Calculated properties

Formula, Space group, Case, Functional, "Q_Bader(Y), site nearest the fault plane [e]", Nearest-neighbour distance of Y at the site closest to the fault plane [angstrom], Bader charge of Y far from the fault [e], Nearest-neighbor distance of Y far from the fault [angstrom], V_rel (far from the fault) [Å3]
Ru, No. 194, Y substituting for Ru at the I2 intrinsic stacking fault on (0001), r2SCAN meta-GGA, 1.52, 2.791, 1.47, 2.749, 9.9